With r2SCAN+rVV10, we obtain for the etch step (*N)3SiF + CF4(g) → (*N)2SiF2 + *N(CF3) (CF4 breaking the Si-N back bond) on amorphous Si3N4 terminated with 4.3 F atoms and 4.3 NH groups per nm² (at the Si that starts bonded to F at 1.58, N at 1.73, N at 1.77 and N at 1.80 Å, whose 1.73 Å bond breaks, 1.16 nm² cell) (remark: its edge-sharing tetrahedra may be unusually reactive; one patch of a glass that a learned potential made; one site of one small amorphous model; the surface is metastable, as it has a lower form) a calculated energy gap Eg of the thin slab with its surface states after reaction, before product desorption of 3.92 eV.

With HSE06-D3(BJ)//r2SCAN+rVV10, we obtain for the etch step (*O)3Si(OSi(CH3)3) + HCl(g) → (*O)3SiCl + Si(CH3)3(OH)(g) (HCl replacing OSi(CH3)3) on trimethylsilylated amorphous SiO2 (2.1 OSi(CH3)3 nm⁻², 2.1 OH nm⁻²) (at the Si that starts bonded to O at 1.59, O at 1.61, O at 1.65 and O at 1.65 Å, whose 1.59 Å bond breaks, 1.45 nm² cell) (remark: one patch of a glass that a learned potential made; one site of one small amorphous model; the saddle covers only a later part of the step) a calculated gap between the highest occupied and lowest unoccupied levels of the thin slab at the TS, including surface states of 6.64 eV.

With HSE06-D3(BJ)//r2SCAN+rVV10, we obtain for the etch step (*Si)2(*SiH)SiF + HF(g) + H2O(g) → (*Si)(*SiH)SiF2 + *SiH + H2O(g) (HF breaking the Si-Si back bond, with H2O as the proton's relay; doped with P; P in place of a subsurface Si, two bonds from the site) on H-terminated Si(100)-(2×1) (one H per dimer atom) (1.18 nm² cell) (remark: a state is metallic, and so sensitive to the k-mesh; its electronic state is in doubt; its k-points omit Γ, so the gap may be too wide) a calculated electronic gap of the starting thin slab model, counting surface states of 0.00 eV.